Computed values

DFT-r2SCAN gives AlPd₄YMg₂ [R3̄m] a mean density of states in a window of roughly ±0.4 eV centred on EF of 0.372 states/eV per atom.
DFT-r2SCAN predicts that AlAg₂ZnBa₄ [Pmm2] has a mean density of states in a window of roughly ±0.4 eV centred on EF of 0.893 states/eV per atom.
r2SCAN+D3(BJ) predicts that Ga₂Sc₆O [Fm3̄m] has a mean density of states in a window of roughly ±0.4 eV centred on EF of 0.973 states/eV per atom.
DFT-PBEsol gives Na2NiH4 [I4/mmm] a mean density of states in a window of roughly ±0.4 eV centred on EF of 0.158 states/eV per atom.
DFT-r2SCAN gives Sn₃MoVTe₁₀ [Cm] a mean density of states in a window of roughly ±0.4 eV centred on EF of 0.561 states/eV per atom, a spin polarization near EF of 22.84 % and a max. atomic spin moment ms of 1.843 μB.
DFT-r2SCAN gives a neutral Sc-on-Mg antisite (next to 10 Mg and 2 Sc) in Mg7Sc [I4/mmm] (72-atom cell) a mean density of states in a window of roughly ±0.4 eV centred on EF of 0.538 states/eV per atom.
DFT-r2SCAN gives the neutral Zr vacancy (site 2 of 2) in InZr₆Hf [P6̄m2] (24-atom supercell) a mean density of states in a window of roughly ±0.4 eV centred on EF of 1.014 states/eV per atom.
HSEsol predicts that ordered W₀.₅Mo₂.₅Al [P4̄m2] has a mean density of states in a window of roughly ±0.4 eV centred on EF of 0.350 states/eV per atom.
BEEF-vdW predicts that a neutral Cu-on-Sc antisite in CaScCu2Ge2 [P-3m1] (24-atom cell) has a mean density of states in a window of roughly ±0.4 eV centred on EF of 0.402 states/eV per atom.
r2SCAN+SOC predicts that a Cd-on-Au substitution (6-fold site) in In₂AuNi₂ [P3m1] (1/6 substitution) has a mean density of states in a window of roughly ±0.4 eV centred on EF of 0.528 states/eV per atom.
DFT-r2SCAN predicts that a Te-on-Se substitution (next to 1 Au and 3 Ni) in Ni₅AuSe₈ [I4̄m2] (1/16 substitution) has a mean density of states in a window of roughly ±0.4 eV centred on EF of 0.601 states/eV per atom.
AM05 predicts that a K-on-Rb substitution in Laves phase Bi₂Rb (12.5% K-doped) (remark: doubtful: the k-mesh, or the interpolation on it, may be too coarse) has a mean density of states in a window of roughly ±0.4 eV centred on EF of 0.303 states/eV per atom.
PBEsol+SOC predicts that Mg2VO4 [Fd-3m] has a mean density of states in a window of roughly ±0.4 eV centred on EF of 0.369 states/eV per atom, a max. atomic spin moment ms of 0.957 μB and a largest orbital moment magnitude on any atom of 0.024 μB.
BEEF-vdW gives a neutral Sn vacancy in Sc3Ir2NiSn3 [P31m] (27-atom cell) a mean density of states in a window of roughly ±0.4 eV centred on EF of 0.494 states/eV per atom.
GAM gives PtPdSi₄ [Fdd2] (remark: doubtful: it relaxed to a cell whose proportions differ from the given one's by over 8%) a mean density of states in a window of roughly ±0.4 eV centred on EF of 0.307 states/eV per atom.
DFT-HSE06 gives Pb substituting for Sn (next to 2 Ge and 2 Si) in SnGe4Si [P1] (1 in 4) a mean density of states in a window of roughly ±0.4 eV centred on EF of 0.019 states/eV per atom.
HISS predicts that the neutral Ba vacancy (20-fold site) in Sn₂Pt₇Ba₃ [C2/m] (36-atom supercell) has a mean density of states in a window of roughly ±0.4 eV centred on EF of 0.298 states/eV per atom.
r2SCAN+SOC predicts that the neutral La vacancy (next to 6 B, 2 La and 12 Ni) in GaNi₃LaB [P3̄1m] (36-atom supercell) has a mean density of states in a window of roughly ±0.4 eV centred on EF of 0.462 states/eV per atom.
DFT-PBEsol predicts that Y2CS [R-3m] has a mean density of states in a window of roughly ±0.4 eV centred on EF of 0.183 states/eV per atom.
r2SCAN+SOC gives the neutral Nb vacancy (site 4 of 5) in AlNb₁₄Ti [P4/mmm] (32-atom supercell) a mean density of states in a window of roughly ±0.4 eV centred on EF of 1.046 states/eV per atom.
vdW-DF3-opt2 predicts that the neutral Sr vacancy in LaSrSi₄ [I4̄m2] (30-atom supercell) has a mean density of states in a window of roughly ±0.4 eV centred on EF of 0.321 states/eV per atom.
DFT-PBEsol predicts that a Si-on-Ga substitution (6-fold site) in Ga₉Cu₂Ca₃ [Immm] (5.56% Si-doped) has a mean density of states in a window of roughly ±0.4 eV centred on EF of 0.304 states/eV per atom.
DFT-PBEsol predicts that SnIn₂Pd₆Sb [Pmm2] has a mean density of states in a window of roughly ±0.4 eV centred on EF of 0.454 states/eV per atom.
BEEF-vdW gives neutral interstitial H in W₃B [Cmcm] (24-atom supercell) a mean density of states in a window of roughly ±0.4 eV centred on EF of 0.497 states/eV per atom.